First-principles data

At the hybrid DFT (HSE06) level, neutral Vac_O (site 2 of 2) in rhombohedral VIn2AlO6 (space group R3, rhombohedral) (supercell of 40 atoms) shows an average outward breathing displacement of the defect's nearest neighbours of -0.065 Å and a displacement d_max of the most displaced host atom of 0.458 Å.
At the DFT (r2SCAN) level, HgSb2 (space group P-3m1) shows an a-axis lattice constant of 4.260 Å and a lattice constant c of 5.699 Å.
At the revM11 level, KH3O2 (space group P21/c) shows a calculated widest DOS gap near the Fermi level E_F of 11.46 eV and a calculated HOMO-LUMO gap of 11.46 eV.
According to r2SCAN+rVV10, Sn_Ga in a sheet of ordered In0.75Ga0.25Se0.75S0.25 (1 out of 4) (remark: doubtful) has an energy of substitution of 1.4 eV.
At the DFT (r2SCAN) level, orthorhombic Ba3Sr3Mg3ZnHg2N3 (space group Pmmm, orthorhombic) shows a D(E) averaged from about 0.4 eV below to about 0.4 eV above E_F of 0.620 states/eV per atom, a highest Gamma-point phonon wavenumber of the calculated cell of 563.1 cm⁻¹ and an enthalpy of mixing ΔH_mix from the Pmmm end members BaSrMgZnN and BaSrMgHgN of 0.508 meV/atom.
At the optB88-vdW level, In_Hf (13-fold site) in tetragonal Hf5Te4 (space group I4/m, tetragonal) (1 out of 15) shows a D(E) averaged from about 0.4 eV below to about 0.4 eV above E_F of 0.572 states/eV per atom.
At the DFT-PBEsol level, Ca2Ag3In2 (space group C2/m) shows a D(E) averaged from about 0.2 eV below to about 0.2 eV above E_F of 0.520 states/eV per atom.
According to v2-sregTM, CaNiPN (space group P4/nmm) has a D(E) averaged from about 0.2 eV below to about 0.2 eV above E_F of 0.397 states/eV per atom.
According to DFT (LDA), hexagonal dihafnium sulfide (Hf2S) (space group P6_3/mmc, hexagonal) has a D(E) averaged from about 0.4 eV below to about 0.4 eV above E_F of 0.502 states/eV per atom.
At the SevenNet-l3i5 (machine-learned potential) level, C_S in 2H-niobium disulphide (1 out of 16) (remark: doubtful: it includes the strain energy of another functional's geometry) shows an energy of substitution of 3.7 eV.
According to HISS, a (110)-oriented triclinic K2MnHgCl6 surface (space group P-1, triclinic) (slab thickness = 14.4 Å) (remark: not the ground state) has a maximum spin magnetic moment on a single atom of 4.523 Bohr magnetons.
At the SOGGA level, Mn substituting for V in corundum-type V2O3 (space group R-3c) (25% Mn) shows a D(E) averaged from about 0.4 eV below to about 0.4 eV above E_F of 0.707 states/eV per atom, a spin polarization near the Fermi level of 68.06 %, a total magnetization of the cell of 9.991 Bohr magnetons and a maximum spin magnetic moment on a single atom of 4.178 Bohr magnetons.